amorphous InGaZnO4 of low density (4.75 g/cm³), O atom (bonded to 2 Ga; to 2 Ga and 1 Zn without the defect; 3.88 Å from the defect) at interstitial H (charge +1; as a hydroxyl; nearest metals Ga at 2.3 Å, Ga at 2.6 Å, In at 2.7 Å, Ga at 2.9 Å and Ga at 3.1 Å)
functional: r2SCAN meta-GGA
remark: not checked against measurements; a learned potential made the glass; includes a lasting rearrangement of the glass; without the cell's charged background, about 0.2 eV higher per unit of positive charge; with the core hole its sign may differ
initial-state ΔBE(O 1s) vs. the O mean in the defect-free film: -0.88 eV
defect-induced initial-state shift in the O 1s binding energy of the same atom: -0.20 eV

the transition state for diffusion of C into the Si-terminated Mo3Si(110) surface, 1.5 C atoms/nm², between its most stable site on the surface and that up to 2.15 Å deep
functional: rev-vdW-DF2
maximum atomic displacement d_max in the host: 0.89 angstrom
elastic energy of the host crystal: 1.63 eV